CrNb2Ta2N5(110) surface (I4mm), 4.3 Å thick film; HSE (remark: not the ground state); net magnetization: 0.28 Bohr magnetons per atom
V3Co7 (C2/m), (100) surface, 12.4 Å film; LDA (remark: doubtful); net magnetization: 0.17 Bohr magnetons per atom
Co2Pt4CuAl (Cm), (010) surface, 4.1 Å film; HSE; net magnetization: 0.73 Bohr magnetons per atom
Fe4CoPt3 (I4/mmm), (100) surface, 3.8 Å film; HSE (remark: doubtful: the cells may be in different spin or electronic states, so their differences needn't come from the stated change); net magnetization: 2.11 Bohr magnetons per atom